## TlHg5Cl11 (C2/m), electrons
r2SCAN+SOC results
highest power factor over relaxation time (300 K): 4.1 ×10¹⁰ W/(m K² s)
highest power factor over relaxation time (600 K): 11 ×10¹⁰ W/(m K² s)
highest power factor over relaxation time (900 K): 18 ×10¹⁰ W/(m K² s)

## barium triselenide (P-42_1m), electron transport
HSE06+SOC results
highest power factor over relaxation time (300 K): 9.7 ×10¹⁰ W/(m K² s)
highest power factor over relaxation time (600 K): 28 ×10¹⁰ W/(m K² s)
highest power factor over relaxation time (900 K): 47 ×10¹⁰ W/(m K² s)

## TiHf2Mg3N6 (C2/m), hole carriers
HSE06+SOC results
highest power factor over relaxation time (with a coefficient of at least 100 microvolt per K, 300 K): 12 ×10¹⁰ W/(m K² s)

## Bi6TiO16P2 (C2), hole carriers
HSE06+SOC results
highest power factor over relaxation time (300 K): 12 ×10¹⁰ W/(m K² s)
highest power factor over relaxation time (600 K): 18 ×10¹⁰ W/(m K² s)
highest power factor over relaxation time (900 K): 21 ×10¹⁰ W/(m K² s)

## strontium aluminate (C2), electron transport
HSE06+SOC results
highest power factor over relaxation time (300 K): 2.7 ×10¹⁰ W/(m K² s)
highest power factor over relaxation time (600 K): 7.6 ×10¹⁰ W/(m K² s)
highest power factor over relaxation time (900 K): 14 ×10¹⁰ W/(m K² s)

## 2H-silver indium oxide (P6_3/mmc), hole carriers
r2SCAN+SOC results
remark: The undoped crystal's own electrons and holes change the coefficient by 10 μV/K or more up to 10¹⁸ per cm³ at 600 K and up to 10¹⁹ at 900 K, and the second set's often at heavier doping and lower temperature too. Those values, of which some even have their sign reversed, hang on the gap, and on giving electrons and holes the same relaxation time. r2SCAN usually makes a gap too narrow. HSE06 gives these bands a gap of 1.64 eV
highest power factor over relaxation time (300 K): 49 ×10¹⁰ W/(m K² s)
highest power factor over relaxation time (600 K): 79 ×10¹⁰ W/(m K² s)
highest power factor over relaxation time (900 K): 97 ×10¹⁰ W/(m K² s)

## Y2BaS4 (Pnma), hole carriers
r2SCAN+SOC results
highest power factor over relaxation time (300 K): 4.9 ×10¹⁰ W/(m K² s)
highest power factor over relaxation time (600 K): 13 ×10¹⁰ W/(m K² s)
highest power factor over relaxation time (900 K): 21 ×10¹⁰ W/(m K² s)

## AlNi2Hf2Sb (I-42d), electron transport
r2SCAN+SOC results
remark: The undoped crystal's own electrons and holes change the coefficient by 10 μV/K or more up to 10¹⁸ per cm³ at 600 K and up to 10¹⁹ at 900 K, and the second set's often at heavier doping and lower temperature too. Those values hang on the gap, and on giving electrons and holes the same relaxation time. HSE06 gives these bands a gap of 0.59 eV
highest power factor over relaxation time (300 K): 14 ×10¹⁰ W/(m K² s)
highest power factor over relaxation time (600 K): 35 ×10¹⁰ W/(m K² s)
highest power factor over relaxation time (900 K): 61 ×10¹⁰ W/(m K² s)